Simulation summary

reaction Si2Cl6* → 2 SiCl3* on Ni/Si-terminated NiSi(111) precovered with 1.9 (Cp) per nm², 1.54 nm² cell / RPBE//rev-vdW-DF2 (remark: the barrier may be too low, as DFT didn't follow the whole path; DFT didn't follow the whole path) / E_TS relative to the gas-phase reactant 1.91 eV
HCOOH* → HCO* + OH* on Ru(0001) precovered with 9.8 O atoms/nm², 1.02 nm² cell / harmonic transition-state theory on RPBE//rev-vdW-DF2 (remark: the barrier may be too high, as the path starts above the reactants' lowest state; the layer rearranges into a higher form than its reference, and a lower one may exist; any barrier to entering the layer is left out) / log10(reaction probability per collision from the gas) at 300 °C, site blocking by the layer ignored -14.4
clean Rh(111), O atom (bonded to H and C, and to Rh of the surface) of intact adsorbed tBuOH, coverage 1.01 per nm² / RPBE ΔSCF on r2SCAN+rVV10 geometries (remark: not checked against measurements) / core-level O 1s binding-energy shift (relative to O bonded to H and C in gaseous tBuOH, after adding the adsorbate-free surface's work function) -0.69 eV
reaction 2 Zn(C2H5)2(g) + WO2Cl2(g) → W(s) + 2 Zn(C2H5)Cl(g) + C2H4(g) + 2 CO(g) + 3 H2(g) / ωB97M-V with measured sublimation enthalpies (remark: this method missed its lab check) / ΔH_r at 298 K 1.50 eV
the gas-phase ligand exchange Hf(CH3)I3 + Al(CH3)3 → Hf(CH3)2I2 + Al(CH3)2I / ωB97M-V//ωB97X-D3(BJ) (remark: not checked against measurements) / enthalpy change from reactants to products at 298 K 18.5 kJ mol⁻¹ / ΔG_rxn (100 °C, 1 bar) 10.2 kJ mol⁻¹ / ΔG_rxn (200 °C, 1 bar) 7.6 kJ mol⁻¹ / ΔG_rxn (300 °C, 1 bar) 4.9 kJ mol⁻¹ / ΔG_rxn (400 °C, 1 bar) 2.2 kJ mol⁻¹
ZrO2:La (Pca2₁, 6.25% cation-site substitution, 1.56% of O sites vacant for charge balance), clamped to the polar phase's (111) plane at -1% biaxial strain, in its own lowest orientation, one quasi-random Zr30La2O63 cell / DFT-PBEsol (remark: not checked against measurements) / smallest pseudocubic lattice constant 5.060 Å / middle pseudocubic lattice parameter 5.110 Å / pseudocubic long-axis length 5.258 Å
a-In-Ga-O (cation ratio In:Ga = 1:2), O atom (bonded to 1 In and 2 Ga; 3.51 Å from the defect) at interstitial H (charge -1; as a hydroxyl; nearest metals Ga at 2.4 Å, Ga at 2.5 Å, Ga at 2.7 Å, Ga at 2.8 Å and In at 3.2 Å) / DFT-r2SCAN (remark: not checked against measurements; a learned potential made the glass; it may ionize in a larger cell; metals trap two of the electrons, and in HSE06 such forms are almost never as stable as charge +1; without the cell's charged background, about 0.2 eV higher per unit of positive charge; with the core hole its sign may differ) / initial-state O 1s binding energy relative to the average for oxygen in the defect-free film -0.13 eV / initial-state oxygen 1s core-electron binding energy minus that of the same atom without the defect -0.01 eV
penetration of atomic fluorine into the silicon-terminated (021) surface of ZrSi2, axes c < a < b, 1.6 F atoms/nm², from its most stable site on the surface to that up to 2.58 Å deep / BEEF-vdW on rescaled rev-vdW-DF2 geometries (remark: not checked against measurements) / overall energy barrier without zero-point correction 2.92 eV